Computed values

## monoclinic HfO2, hafnium vacancy, net charge -4 e
r2SCAN meta-GGA results
remark: such values missed their lab check
O 1s XPS binding energy shift from the pristine host (initial-state approximation, one atom 2.1 Å away from the defect center): -1.68 eV
O 1s XPS binding energy shift from the pristine host (initial-state approximation, one atom 2.2 Å away from the defect center): -1.62 eV
O 1s XPS binding energy shift from the pristine host (initial-state approximation, one atom 2.3 Å away from the defect center): -1.50 eV
initial-state ΔEB(O 1s), defective minus perfect crystal, for a single atom 2.4 Å from the defect centre (lower signed value of 2 site types there): -1.49 eV
initial-state O 1s core-level binding energy shift relative to the pristine crystal for an atom 2.4 Å from the defect center (higher value of 2 inequivalent site types at that distance): -1.33 eV
O 1s binding-energy shift from the defect-free crystal in the initial-state approximation (average of 2 atoms 2.5 Å from the defect center): -1.50 eV

## S occupying an Al site at the coincidence-site-lattice Σ7 (321)[-111] symmetric tilt boundary in CsCl-type NiAl, 1 solute atom per 0.92 nm²
r2SCAN meta-GGA results
remark: not checked against measurements
solute binding energy at the most stable site relative to a substitutional site in bulk NiAl, negative if bound: -1.24 eV

## bare Si(100), with buckled dimers (p(2×2)) versus dried amorphous SiO2, with strained, exposed Si and 1.4 free OH per nm², initial uptake of B2H6 with no inhibitor, precursor at 10 Pa
transition-state theory on r²SCAN+rVV10 (no better than guessing on published processes) results
remark: this method missed its lab check on sticking probabilities; first steps on ideal surfaces, not a film's selectivity; one patch of a glass that a learned potential made; the limits are for a further step that takes 1 s or no time; the slab has a lower form; this approach missed its lab check on selectivity; uptake on bare Si may be too low
lower bound on log10 of the ratio of the uptake rate on bare Si to that on dried SiO2 at 500 °C: 1.3
lower bound on log10 of the ratio of the uptake rate on bare Si to that on dried SiO2 at 600 °C: -0.4
high end of the range of log10 uptake rate ratios for bare Si over dried SiO2 at 500 °C: 5.6
high end of the range of log10 uptake rate ratios for bare Si over dried SiO2 at 600 °C: 5.9

## one Pt atom on substrate-free graphene with a complex of one C vacancy and 3 N substitutionals on its rim sites, adatom binding site, substrate supercell of 71 atoms
r²SCAN+rVV10 results
work function on the side with the atom: 4.37 eV

## α-AlF3 (R-3c), magnesium substitutional on aluminum, optimal growth conditions for doping, Mg at -9.34 eV and Al at -12.23 eV on a chemical-potential scale where the pure elements are 0
r²SCAN with HSE06 band edges results
remark: not checked against measurements
ΔEf(q = -1) with the Fermi energy at the VBM: 4.27 eV
defect formation energy E^f for a mid-gap Fermi level: -0.99 eV

## RuAl (Pm-3m), Ru vacancy
RPBE + dilute-defect thermodynamics results
remark: not checked against measurements
effective energy of formation of the defect at low temperature, stoichiometric crystal: 1.40 eV

## cubic Ag2InY (Fm-3m), relaxed using the r2SCAN functional
PBEsol + Boltzmann transport with a constant mean free path results
remark: the same calculation in r2SCAN missed its lab check; the mean Hall coefficient's sign depends on the scattering that is assumed
normal Hall coefficient at 295 K (low field, negative for n-type conduction): 1.60 ×10⁻¹⁰ m³/C

## a-SiO2 with 4.1 OH/nm², etch step (*O)2SiF2 + H2O(g) → (*O)SiF2(OH) + *OH (H2O breaking the Si-O back bond), Si site with initial d(Si–F) = 1.58, 1.58 Å and d(Si–O) = 1.59, 1.61 Å, 1.45 nm² supercell
ωB97M-V//r²SCAN+rVV10 results
remark: not checked against measurements; one patch of a glass that a learned potential made; one site of one small amorphous model; the reference surface relaxed to a lower form; the surface is metastable, as it has a lower form
adsorption energy of the reactant in the initial state, negative when bound: -0.39 eV
reaction energy relative to the separated reactants: -0.20 eV
product energy relative to the isolated reactants, at the most favourable site found: -0.36 eV

## amorphous Si3N4 with 4.3 NH2 and 4.3 NH per nm², carrying the product of Ru(tmm)(CO)3 → Ru(tmm)(CO)2* + CO, reaction Ru(tmm)(CO)2* + H2 → Ru(tmm)(CO)(H2)* + CO, 1.16 nm² surface unit cell, gas-phase pressure of 10 Pa
transition-state theory on HSE06-D3(BJ)//r²SCAN+rVV10 results
remark: not checked against measurements; a lower path may exist; its edge-sharing tetrahedra may be unusually reactive; one patch of a glass that a learned potential made; the slab has a lower form; with estimated vibrations
log10 of net reaction events per site per second at 150 °C, disregarding competing reactions: -18.3
log10 of net reaction events per site per second at 250 °C, disregarding competing reactions: -14.0
log10 of net reaction events per site per second at 350 °C, disregarding competing reactions: -11.2
log10 of net reaction events per site per second at 450 °C, disregarding competing reactions: -9.1

## gas-phase reaction Ru(chd)(CO)2 + SiH3NHSiH3 → RuH(N(SiH3)2)(chd)(CO)2, second reactant: a molecular model of an imide bridge; surface modeled: silicon nitride; chd: 1,3-cyclohexadiene
PBE0-D3(BJ)//ωB97X-D3(BJ) results
remark: not checked against measurements; the new group bends back onto the metal, which a surface may not allow; a species has a lower, rearranged form
molar reaction enthalpy ΔrH at T = 298 K: -13.6 kJ/mol

## the gas-phase dissociative ionization e⁻ + GeClI → GeCl⁺ + I + 2 e⁻
CCSD(T)//ωB97X-D3(BJ) results
remark: not checked against measurements
thermochemical threshold at 0 K: 10.06 eV

## one extra Rh atom in 7% F fluorosilicate glass (SiOF), charge q = +1, average of all cells
r2SCAN meta-GGA results
remark: the glass is a bond-switching model
Bader atomic charge of Rh at the TS of the hop: 0.77 e
saddle-point net spin moment for migration: 2 Bohr magnetons
shortest interatomic distance to Rh at the migration transition state: 2.27 Å
elastic strain energy of the glass network at the migration transition state: 0.48 eV

## clean Mo(110), surface Mo atom (bonded to H and 10 Mo, and to C of the adsorbate; level with the adsorbate-free surface's top heavy atom) beside the adsorbed product of the step Et* → CH2=CH2* + H* (earlier: Et is adsorbed alone), θ = 0.89 nm⁻²
r²SCAN on r²SCAN+rVV10 geometries results
remark: the product may have lower forms
net Bader charge of the molybdenum atom in the ground state: 0.13 e
Bader charge on core-ionised Mo, counting the hole's positive charge: -0.31 e

## hexagonal NV (P-6m2), copper diffusion by exchange with a vacancy, V-site substitutional–vacancy pair, vacancy also on the V site
r2SCAN meta-GGA results
remark: this method missed its lab check; a structure wasn't relaxed in its final electronic state
diffusion activation energy at constant vacancy concentration: 1.93 eV

## wurtzite AlN, defect pair of a carbon substitutional on nitrogen and interstitial hydrogen, charge +1, spin 1/2, about Cs symmetry, nucleus: N with 4 Al at 1.85 to 1.92 Å, 3.09 Å from the atom with the most spin, mean of 2 alike
DD-PBE0 on HSE06 geometries results
isotropic hyperfine parameter A_iso of ¹⁴N: 3.34 MHz
¹⁴N dipolar HFCC A_dip (A∥ = A_iso + 2A_dip): 2.52 MHz
¹⁴N quadrupole coupling constant e²qQ/h: 0.26 MHz
site spin magnetisation (Voronoi-cell integration): 0.044 electrons

## a 5-atom Sb cluster on monolayer WSe2, lowest heaped or upright form
r²SCAN+rVV10 results
minimum intra-cluster Sb-Sb bond length: 2.81 Å
closest contact with a surface Se atom: 3.58 Å
overall charge state of the cluster from Bader charge analysis: 0.11 e
cluster-projected net spin moment, Hirshfeld scheme: 0.9 Bohr magnetons
cluster–support adhesion energy, E_adh (gas-phase cluster fixed in the adsorbed geometry as reference, positive for binding): 0.76 eV